BEEF-vdW + harmonic transition-state theory on rescaled rev-vdW-DF2 geometries and vibrations run on inward boron diffusion at NiAl(100) (Al-terminated), 1.5 B atoms/nm², from its most stable site up to 2.15 Å deep to that 2.15 to 4.3 Å deep (remark: not checked against measurements; a host atom moved far off its site; metastable, as a structure with a displaced host atom lies lower; run without spin, though it may be magnetic; a lower route may have been missed) finished: log10 of the rate constant in s⁻¹ (200 °C) = 3.4, log10 of the rate constant in s⁻¹ (300 °C) = 5.1, log10 of the rate constant in s⁻¹ (400 °C) = 6.2
PBEsol ΔSCF on r2SCAN+rVV10 geometries run on hydroxylated α-Al2O3(0001) (15.3 bridging OH/nm²), C atom (in a molecule with no bond to the surface; bonded to 3 H and C; one of 8 alike) of intact adsorbed Hf(NEt2)4, coverage 0.73 per nm² (remark: not checked against measurements) finished: core-level C 1s binding-energy shift (relative to C bonded to 3 H and C in gaseous Hf(NEt2)4) = -0.79 eV